| Formula | Space group | Method | Result |
|---|---|---|---|
| hexagonal Y$_{3}$Ge$_{5}$ | P$\bar{6}$2c | r2SCAN | interband imaginary permittivity ε″ at 0.5 eV 23; interband imaginary permittivity ε″ at 0.75 eV 39; interband imaginary permittivity ε″ at 1 eV 35; interband imaginary permittivity ε″ at 1.25 eV 28; interband imaginary permittivity ε″ at 1.5 eV 34; interband imaginary permittivity ε″ at 2 eV 27 |
| Na$_{2}$LiOCl | P4/mmm | r2SCAN | computed E$_{gap}$ 3.69 eV |